| formula | symmetry | case | theory | remark | result |
|---|---|---|---|---|---|
| monoclinic ZrO2 | P21/c | Ga on Zr's site next to N on O's site, charge +4, at a 3-fold site of O, C1 symmetry, local vibrational mode: the highest of 3, mainly a stretch of O-N | r²SCAN | its lab check passed, but had no case like this; the structure may be metastable in r2SCAN | isotopic shift in harmonic frequency on replacing the defect's ¹⁴N with ¹⁵N -27.6 cm-1; harmonic isotopic shift on replacing ¹⁶O with ¹⁸O at a site 1.23 Å from the defect's N -34.2 cm-1 |
| glassy InGaZnO4 | - | O atom (bonded to 2 In, 1 Ga and 1 Zn; 3.88 Å from the defect) at an O vacancy with one H 2.2 Å away (charge -1; as H on metal; the missing O was bonded to 1 In, 1 Ga and 1 Zn; the metals nearest to the vacant site are In at 1.6 Å, Ga at 1.7 Å, Zn at 2.5 Å, Zn at 2.7 Å and Ga at 3.7 Å) | LAK on r2SCAN geometries | such values missed their lab check; a learned potential made the glass; metals trap two of the electrons, and in HSE06 such forms are almost never as stable as charge +1 | ¹⁷O quadrupolar coupling constant C_Q -3.22 MHz |